{"formula": "CrMnPt4Al2", "sg": "P4/mmm", "xc": "WC", "remark": "not the ground state", "ΔE_f [eV per atom]": -0.61}
{"formula": "NaAg3HfTe4", "sg": "P-43m", "xc": "SevenNet-l3i5 (machine-learned potential)", "ΔE_f [eV per atom]": -0.53}
{"formula": "NbRu2Ni", "sg": "#123", "xc": "r2SCAN", "ΔE_f [eV per atom]": -0.23}
{"formula": "AuSbTe2", "sg": "Amm2", "xc": "r2SCAN+rVV10", "remark": "doubtful: it includes the strain energy of another functional's geometry", "ΔE_f [eV per atom]": -0.05}